Computed values

## (101)-oriented orthorhombic Sr₃Sc₂O₆ surface [Cmce]
DFT (r2SCAN) results
surface energy γ: 0.92 J/m²

## Cu3In3Ga2P2S6 [I-42m], (312) surface
r2SCAN+rVV10 results
remark: may be polar
surface energy γ: 0.88 J/m²

## cubic perovskite SrFeO3 [Pm-3m], (211) surface
DFT (r2SCAN) results
surface energy γ: 1.12 J/m²

## TaVC [P3m1], (01-11) surface
DFT (r2SCAN) results
surface energy γ: 2.58 J/m²